First-principles data

crystal	space group	system	functional	remark	result
CH3O-covered Al-terminated θ-CuAl2(001)	-	1.46 nm² cell	r2SCAN+rVV10//rev-vdW-DF2	not checked against measurements; the surface itself rearranges; at best metastable in rev-vdW-DF2	mean formation energy per adsorbate (8.9 per nm², against CH4(g), H2O(g) and H2(g)) -0.28 eV
wurtzite CdS	P63mc	Zr on Cd's site	HSE06	less sure for a partly filled d or f shell	transition level above valence band (+2/+1) 1.87 eV; transition level below conduction band (+2/+1) 0.35 eV
CH3 adsorbed on Si-terminated IrSi(011) (axes b < a < c)	-	-	rev-vdW-DF2	this method missed its lab check on binding energies	harmonic free energy of adsorption at 10 Pa (200 °C) -1.47 eV; harmonic free energy of adsorption at 10 Pa (300 °C) -1.24 eV; harmonic free energy of adsorption at 10 Pa (400 °C) -1.01 eV
monoclinic (P21/c) Hf0.5Zr0.5O2 with Gd on 6.25% of the cation sites and compensating vacancies on 1.56% of the O sites	-	clamped to the polar phase's (001) plane at +1% biaxial strain, in its own lowest orientation, one quasi-random Hf15Zr15Gd2O63 cell	HSE06 on r2SCAN+rVV10 geometries	not checked against measurements; 4f levels left out	computed band gap (counting any defect levels) 5.36 eV
clean Mo(110) surface	-	reaction MoO2Cl2 → MoO2Cl* + Cl* at a full inhibitor layer of 3-hexyne (bound by hexyne → C6H9* + ½ H2; 3.3 per nm²), 1.54 nm² cell	rev-vdW-DF2//r2SCAN+rVV10	not checked against measurements; the top may be a constrained point on the way into the layer	transition-state energy (relative to the separated reactants) 0.16 eV
Cl-terminated Si(100)-(2×1) (one Cl per dimer atom)	-	etch step (*Si)2(*SiCl)Si• + HCl(g) → (*Si)2(*SiCl)SiCl + H(g) (the dangling bond taking Cl from HCl), 1.18 nm² cell	HSE06-D3(BJ)//r2SCAN+rVV10	not checked against measurements	reaction energy (from the separated reactants to the separated products) 0.33 eV
4H-SiC	-	Mo_i, 4H polytype, neutral, 1e20 defects/cm³, averaged over directions	r2SCAN + T-matrix and Boltzmann transport	this method missed its lab check	lattice thermal conductivity at 300 K (with only the defect's force-constant change, as if it had no mass) 231 W/(m K)
Al2O3 with an amorphous structure	-	one N2 molecule, at one cell's lowest site, centred 2.35 Å from the nearest atom of the undisturbed glass, closest contact N to Al 2.20 Å	PBE0-D3(BJ) on r2SCAN+rVV10 geometries	not checked against measurements; a learned potential made the glass; for the intact gas, which may also react with the glass	solution energy (from the free gas, negative if bound) 1.49 eV
clean W(110) surface	-	reaction [C5H7O2]* + Ru(tmm)(CO)3 → [C5H7O2]Ru(tmm)(CO)2* + CO (Ru(tmm)(CO)3 = tricarbonyl(trimethylenemethane)ruthenium) at a full inhibitor layer of acetylacetone (enol) (bound by Hacac → C5H7O2* + ½ H2; 2.7 per nm²), 1.48 nm² cell, gas at 10 Pa	transition-state theory on r2SCAN+rVV10	not checked against measurements; a higher saddle may lie on the way; from a constrained structure, not a true saddle; the top may be a constrained point on the way into the layer; with estimated vibrations	log10 of the net rate per site in s⁻¹, ignoring competing reactions (150 °C) -27.3; log10 of the net rate per site in s⁻¹, ignoring competing reactions (250 °C) -22.9; log10 of the net rate per site in s⁻¹, ignoring competing reactions (350 °C) -20.1
single Ta adatom at a square-microfacet (A-type) step on the Ru(0001) surface	-	-	transition-state theory on RPBE with PBEsol's prefactor	the same calculation in r2SCAN+rVV10 missed its lab check on barriers	rate per path of descending the step by a hop (25 °C) 6.3e-07 s⁻¹; rate per path of descending the step by a hop (100 °C) 0.0033 s⁻¹; rate per path of descending the step by a hop (250 °C) 59 s⁻¹; rate per path of descending the step by a hop (400 °C) 13000 s⁻¹
supported Ag_3 cluster on 1L HfS2 (1T polytype)	-	lowest form found, unreacted with the surface	PBEsol	the same calculation in r2SCAN+rVV10 missed its lab check	binding energy per atom against isolated adatoms (positive if bound) 0.25 eV; energy to detach one atom as an isolated adatom 1.01 eV; energy per atom relative to the bulk metal 1.14 eV; binding energy per atom against free atoms (positive if bound) 1.94 eV
tetragonal Zr5Ni4Al	P4/m	r2SCAN structure	LAK	-	mean Fermi velocity 2.99 ×10⁵ m/s